DFT results

Calculations on Pt in place of one Al atom 2.8 Å below the Al-terminated RuAl(100) surface with BEEF-vdW on rescaled rev-vdW-DF2 geometries (remark: the same calculation in rev-vdW-DF2 missed its lab check on pure metals) yield a substitution energy of Pt for Al relative to bulk Pt and bulk Al of 1.72 eV and an impurity segregation energy, E(this site) − E(same site type 5.8 Å deep) of -0.21 eV.

Calculations on B_Si-O_N in beta-silicon nitride (charge -1, spin 1/2, on the N site with 3 Si at a mean 1.74 Å, about C1 symmetry, nucleus: Si with 4 N at 1.72 to 1.76 Å, 3.1 Å from the atom with the most spin) with hybrid DFT (HSE06) (remark: this charge is never the stable one; the isotropic part lacks core polarization) yield a Si-29 contact hyperfine constant of -88.2 MHz and a ²⁹Si dipolar hyperfine coupling T (A∥ = a_iso + 2T) of -3.94 MHz.

Calculations on the gas-phase dissociative ionization e⁻ + SnCl3(OSiH3) → SnCl2(OSiH3)⁺ + Cl + 2 e⁻ with B2GP-PLYP-D3(BJ)//ωB97X-D3(BJ) (remark: not checked against measurements) yield a thermochemical threshold E_th(0 K) of 11.95 eV.

Calculations on an In atom (bonded to 6 O at 2.12 to 2.24 Å) in low-density a-InGaZnO4 (ρ = 5.53 g/cm³) (quenched sample no. 3, free of defects) with DFT (r2SCAN) (remark: such values missed their lab check, which had only other elements; a learned potential made the glass) yield a nuclear quadrupole interaction constant C_Q(¹¹⁵In) of -120 MHz and a η_Q of 0.70.